r2SCAN+rVV10//rev-vdW-DF2 run on the reaction Ru(acac)3(g) + 24 O3(g) → Ru(s) + 15 CO2(g) + 21/2 H2(g) + 24 O2(g), acac: acetylacetonate (remark: this method missed its lab check, putting depositions too far uphill) finished: reaction energy (electronic) = -86.98 eV, free energy change of the reaction at 200 °C, 1 bar of each gas = -104.35 eV, free energy change of the reaction at 300 °C, 1 bar of each gas = -107.62 eV, free energy change of the reaction at 400 °C, 1 bar of each gas = -110.87 eV
optB88-vdW//rev-vdW-DF2 run on reaction 2 Al(CH3)3(g) + 5 MoO2Br2(g) → Mo(s) + 4 MoOBr2(g) + 2 AlBr(g) + 6 CO(g) + 9 H2(g) (remark: this method missed its lab check, putting depositions too far uphill) finished: reaction energy (electronic) = 19.89 eV, free energy change of the reaction at 200 °C, 1 bar of each gas = 9.00 eV, free energy change of the reaction at 300 °C, 1 bar of each gas = 7.12 eV, free energy change of the reaction at 400 °C, 1 bar of each gas = 5.23 eV
r2SCAN+rVV10//rev-vdW-DF2 run on reaction IrCl(CO)3(g) + SiH3CH3(g) → IrSi(s) + 3 CO(g) + H2(g) + CH3(g) + HCl(g) (remark: this method missed its lab check, putting depositions too far uphill) finished: reaction energy (electronic) = 2.49 eV, free energy change of the reaction at 200 °C, 1 bar of each gas = -0.31 eV, free energy change of the reaction at 300 °C, 1 bar of each gas = -0.82 eV, free energy change of the reaction at 400 °C, 1 bar of each gas = -1.34 eV
RPBE//rev-vdW-DF2 run on the reaction MoBr4(g) + 4 SiH4(g) → MoSi2(s) + 2 SiBr2(g) + 8 H2(g) (remark: this method missed its lab check, putting depositions too far uphill) finished: reaction energy (electronic) = -0.62 eV, free energy change of the reaction at 200 °C, 1 bar of each gas = -3.55 eV, free energy change of the reaction at 300 °C, 1 bar of each gas = -4.10 eV, free energy change of the reaction at 400 °C, 1 bar of each gas = -4.66 eV
RPBE//rev-vdW-DF2 run on reaction Pt(acac)2(g) + 1/3 Si3H8(g) → PtSi(s) + 2 CH3C(O)CHCCH2(g) + 1/3 H2(g) + 2 H2O(g), acac: acetylacetonate (remark: this method missed its lab check, putting depositions too far uphill) finished: reaction energy (electronic) = 0.40 eV, free energy change of the reaction at 200 °C, 1 bar of each gas = -2.20 eV, free energy change of the reaction at 300 °C, 1 bar of each gas = -2.71 eV, free energy change of the reaction at 400 °C, 1 bar of each gas = -3.21 eV
RPBE//rev-vdW-DF2 run on reaction Ir(acac)3(g) + 3/2 BH3(g) → Ir(s) + 3/2 BH2OC(CH3)(CHC(CH3)(O))(g) + 3/2 Hacac(g), Hacac: acetylacetone (enol), acac: acetylacetonate (remark: this method missed its lab check, putting depositions too far uphill) finished: reaction energy (electronic) = -4.08 eV, free energy change of the reaction at 200 °C, 1 bar of each gas = -4.59 eV, free energy change of the reaction at 300 °C, 1 bar of each gas = -4.71 eV, free energy change of the reaction at 400 °C, 1 bar of each gas = -4.82 eV
RPBE//rev-vdW-DF2 run on reaction 3 MoO2Cl2(g) + 5 Si2Cl6(g) + 6 H2(g) → Mo3Si(s) + 9 SiCl4(g) + 6 H2O(g) (remark: this method missed its lab check, putting depositions too far uphill) finished: reaction energy (electronic) = -3.70 eV, free energy change of the reaction at 200 °C, 1 bar of each gas = -3.18 eV, free energy change of the reaction at 300 °C, 1 bar of each gas = -3.26 eV, free energy change of the reaction at 400 °C, 1 bar of each gas = -3.31 eV
rev-vdW-DF2 run on reaction 2 Ni(PF3)4(g) + SiH3N(CH3)2(g) → Ni2Si(s) + 8 PF3(g) + CH3NCH2(g) + 2 H2(g) (remark: this method missed its lab check, putting depositions too far uphill) finished: reaction energy (electronic) = 3.48 eV, free energy change of the reaction at 200 °C, 1 bar of each gas = -2.92 eV, free energy change of the reaction at 300 °C, 1 bar of each gas = -4.10 eV, free energy change of the reaction at 400 °C, 1 bar of each gas = -5.25 eV
r2SCAN+rVV10//rev-vdW-DF2 run on reaction 27/2 Mo3Si(s) + Mo((CH3)3CN)2(N(CH3)2)2(g) → 7/2 Mo5Si3(s) + Si3N4(s) + 12 Mo2C(s) + 15 H2(g) (remark: this method missed its lab check, putting depositions too far uphill) finished: reaction energy (electronic) = -1.85 eV, free energy change of the reaction at 200 °C, 1 bar of each gas = -12.81 eV, free energy change of the reaction at 300 °C, 1 bar of each gas = -14.37 eV, free energy change of the reaction at 400 °C, 1 bar of each gas = -15.98 eV
rev-vdW-DF2 run on reaction 3 Ir(C2H4)2Cp(g) + 10 SiH2I2(g) → Ir3Si5(s) + 3 CpH(g) + 5 SiI4(g) + 6 C2H4(g) + 17/2 H2(g) (remark: this method missed its lab check, putting depositions too far uphill) finished: reaction energy (electronic) = -6.03 eV, free energy change of the reaction at 200 °C, 1 bar of each gas = -11.48 eV, free energy change of the reaction at 300 °C, 1 bar of each gas = -12.53 eV, free energy change of the reaction at 400 °C, 1 bar of each gas = -13.58 eV
optB88-vdW//rev-vdW-DF2 run on reaction Ti(N(CH3)2)2Cl2(g) + Si3H8(g) → TiSi2(s) + 2 CH3NCH2(g) + SiCl2(g) + 5 H2(g) (remark: this method missed its lab check, putting depositions too far uphill) finished: reaction energy (electronic) = 4.22 eV, free energy change of the reaction at 200 °C, 1 bar of each gas = 0.28 eV, free energy change of the reaction at 300 °C, 1 bar of each gas = -0.42 eV, free energy change of the reaction at 400 °C, 1 bar of each gas = -1.12 eV
rev-vdW-DF2 run on reaction 2 TaCl5(g) + 6 [Al(CH3)2Cl]2(g) → Ta2Al(s) + 11 Al(CH3)Cl2(g) + 13 CH3(g) (remark: this method missed its lab check, putting depositions too far uphill) finished: reaction energy (electronic) = 28.29 eV, free energy change of the reaction at 200 °C, 1 bar of each gas = 14.85 eV, free energy change of the reaction at 300 °C, 1 bar of each gas = 12.40 eV, free energy change of the reaction at 400 °C, 1 bar of each gas = 9.97 eV
r2SCAN+rVV10//rev-vdW-DF2 run on reaction Ru(acac)2(CO)2(g) + 4/3 Al(CH3)3(g) → RuAl(s) + 1/3 Al(acac)(CH3)2(g) + 5/3 CH3CCC(CH3)O(g) + 17/6 CO(g) + 5/2 CH4(g) + 5/6 H2O(g), acac: acetylacetonate (remark: this method missed its lab check, putting depositions too far uphill) finished: reaction energy (electronic) = 3.82 eV, free energy change of the reaction at 200 °C, 1 bar of each gas = -0.64 eV, free energy change of the reaction at 300 °C, 1 bar of each gas = -1.50 eV, free energy change of the reaction at 400 °C, 1 bar of each gas = -2.35 eV
RPBE//rev-vdW-DF2 run on reaction 5 Al(CH3CH(CH2)CH3)3(g) + TaF5(g) → Ta(s) + 5 Al(CH3CH(CH2)CH3)2F(g) + 5/2 CH3CH(CH3)CH3(g) + 5/2 CH3C(CH2)CH3(g) (remark: this method missed its lab check, putting depositions too far uphill) finished: reaction energy (electronic) = -2.69 eV, free energy change of the reaction at 200 °C, 1 bar of each gas = -6.08 eV, free energy change of the reaction at 300 °C, 1 bar of each gas = -6.76 eV, free energy change of the reaction at 400 °C, 1 bar of each gas = -7.43 eV
rev-vdW-DF2 run on the reaction 15 AlH3(N(CH3)3)(g) + 2 IrF6(g) → Ir2Al9(s) + 6 AlHF2(g) + 15 N(CH3)3(g) + 39/2 H2(g) (remark: this method missed its lab check, putting depositions too far uphill) finished: reaction energy (electronic) = -30.66 eV, free energy change of the reaction at 200 °C, 1 bar of each gas = -46.03 eV, free energy change of the reaction at 300 °C, 1 bar of each gas = -48.99 eV, free energy change of the reaction at 400 °C, 1 bar of each gas = -51.97 eV
optB88-vdW//rev-vdW-DF2 run on reaction Ir(MeCp)(cod)(g) → Ir(s) + 37/4 C(s) + 19/4 CH4(g), cod: 1,5-cyclooctadiene (remark: this method missed its lab check, putting depositions too far uphill) finished: reaction energy (electronic) = -5.87 eV, free energy change of the reaction at 200 °C, 1 bar of each gas = -8.53 eV, free energy change of the reaction at 300 °C, 1 bar of each gas = -9.03 eV, free energy change of the reaction at 400 °C, 1 bar of each gas = -9.50 eV
optB88-vdW//rev-vdW-DF2 run on reaction Sc(acac)3(g) + 6 Al(CH3CH(CH2)CH3)3(g) → Al3Sc(s) + 3 Al(CH3CH(CH2)CH3)2(acac)(g) + 6 CH3CH(CH3)CH3(g) + 6 CH3C(CH2)CH3(g), acac: acetylacetonate (remark: this method missed its lab check, putting depositions too far uphill) finished: reaction energy (electronic) = -1.43 eV, free energy change of the reaction at 200 °C, 1 bar of each gas = -7.18 eV, free energy change of the reaction at 300 °C, 1 bar of each gas = -8.32 eV, free energy change of the reaction at 400 °C, 1 bar of each gas = -9.43 eV
r2SCAN+rVV10//rev-vdW-DF2 run on reaction 1/2 [CoCl2]2(g) + 6 SiHCl3(g) → CoSi(s) + 5 SiCl4(g) + 3 H2(g) (remark: this method missed its lab check, putting depositions too far uphill) finished: reaction energy (electronic) = -2.79 eV, free energy change of the reaction at 200 °C, 1 bar of each gas = -2.98 eV, free energy change of the reaction at 300 °C, 1 bar of each gas = -3.00 eV, free energy change of the reaction at 400 °C, 1 bar of each gas = -3.02 eV
RPBE//rev-vdW-DF2 run on reaction 2 Ru(C6H6)(chd)(g) + 3 SiH4(g) → Ru2Si3(s) + 2 C6H6(g) + 6 C2H2(g) + 8 H2(g), chd: 1,3-cyclohexadiene (remark: this method missed its lab check, putting depositions too far uphill) finished: reaction energy (electronic) = 7.57 eV, free energy change of the reaction at 200 °C, 1 bar of each gas = -1.05 eV, free energy change of the reaction at 300 °C, 1 bar of each gas = -2.61 eV, free energy change of the reaction at 400 °C, 1 bar of each gas = -4.19 eV
rev-vdW-DF2 run on reaction Ir(acac)(CO)2(g) + Al(CH3)3(g) → IrAl(s) + CH3C(O)CHCCH2(g) + 2/3 CH3CCH(g) + 3 CO(g) + 11/3 H2(g), acac: acetylacetonate (remark: this method missed its lab check, putting depositions too far uphill) finished: reaction energy (electronic) = 5.15 eV, free energy change of the reaction at 200 °C, 1 bar of each gas = 0.30 eV, free energy change of the reaction at 300 °C, 1 bar of each gas = -0.52 eV, free energy change of the reaction at 400 °C, 1 bar of each gas = -1.34 eV
rev-vdW-DF2 run on reaction Ni(acac)2(g) + 2 SiH3Cl(g) → NiSi2(s) + 2 CH3C(O)CHCCH2(g) + H2(g) + 2 HCl(g) + 2 H2O(g), acac: acetylacetonate (remark: this method missed its lab check, putting depositions too far uphill) finished: reaction energy (electronic) = 3.47 eV, free energy change of the reaction at 200 °C, 1 bar of each gas = 0.32 eV, free energy change of the reaction at 300 °C, 1 bar of each gas = -0.30 eV, free energy change of the reaction at 400 °C, 1 bar of each gas = -0.91 eV
rev-vdW-DF2 run on the reaction Ru(tmm)(CO)3(g) + 3 [AlH(CH3)2]2(g) → RuAl6(s) + CH3C(CH2)CH3(g) + 3 CO(g) + 2 H2(g) + 12 CH3(g), tmm: trimethylenemethane (remark: this method missed its lab check, putting depositions too far uphill) finished: reaction energy (electronic) = 22.47 eV, free energy change of the reaction at 200 °C, 1 bar of each gas = 12.07 eV, free energy change of the reaction at 300 °C, 1 bar of each gas = 10.16 eV, free energy change of the reaction at 400 °C, 1 bar of each gas = 8.26 eV
r2SCAN+rVV10//rev-vdW-DF2 run on the reaction TiCpCl3(g) + 3/2 [AlCl3]2(g) + 9/2 H2(g) → TiAl(s) + AlCp(g) + AlCl3(g) + 9 HCl(g) (remark: this method missed its lab check, putting depositions too far uphill) finished: reaction energy (electronic) = 13.66 eV, free energy change of the reaction at 200 °C, 1 bar of each gas = 10.65 eV, free energy change of the reaction at 300 °C, 1 bar of each gas = 10.04 eV, free energy change of the reaction at 400 °C, 1 bar of each gas = 9.46 eV
optB88-vdW//rev-vdW-DF2 run on reaction Ti(CH3)2Cp2(g) + 7 AlH3(N(CH3)3)(g) → Al3Ti(s) + 2 AlCp(g) + 2 AlH2(CH3)(g) + 7 N(CH3)3(g) + 17/2 H2(g) (remark: this method missed its lab check, putting depositions too far uphill) finished: reaction energy (electronic) = 4.68 eV, free energy change of the reaction at 200 °C, 1 bar of each gas = -3.22 eV, free energy change of the reaction at 300 °C, 1 bar of each gas = -4.73 eV, free energy change of the reaction at 400 °C, 1 bar of each gas = -6.23 eV